Crystal & Symmetry & System & Functional & Remark & Result \\
\hline
tetragonal Sc3Ir2In & P4/mmm & - & r2SCAN & - & resistivity times mean free path, ρλ (along c) 15.55 10⁻¹⁶ Ω m² \\
hexagonal KCdP & P-6m2 & - & HLE16 & doubtful & mean electronic relative permittivity 6.788; long-wavelength refractive index (mean over directions) 2.605 \\
CuAl5 & P2/m & - & EAM (force field) & - & bulk modulus 93 GPa \\
In3AlN3Sb & P3m1 & on the lattice of In3AlN3As & HISS & - & theoretical band gap 0.00 eV \\
rhombohedral In3GaAs3P & R3m & - & HSE06 & - & theoretical band gap 0.41 eV \\
tetragonal In2AlBN4 & I-4 & -1% [110] uniaxial strain & rev-vdW-DF2 & - & theoretical smallest direct gap 1.549 eV \\
BSi2P & I-42d & - & r2SCAN & - & theoretical smallest direct gap 0.552 eV \\
monoclinic LaIn2BiTe4 & P2/m & (001) in-plane biaxial strain of +3.6% & BEEF-vdW & - & volume 39.0 Å³/atom \\
trigonal Cu3Sc3SeS5 & P31m & - & optB88-vdW & - & hole mass (harmonic mean over directions) 0.506 m_e \\
trigonal SnPtS3Te & P3m1 & - & LDA & - & density of states within about 0.2 eV of the Fermi level 0.287 states/eV per atom \\
orthorhombic LuIrCoIn & Imm2 & - & PBEsol+DMFT & - & largest lasting moment of a d shell in the paramagnet 0.370 μB; largest instantaneous moment of a d shell 1.490 μB; mass enhancement of the quasiparticles 1.777 \\
Sr2IrH5 & I4mm & +3.6% uniaxial strain along [001], other dimensions held & LDA & - & lowest optical phonon at the zone centre (negative if imaginary) 109.8 cm⁻¹ \\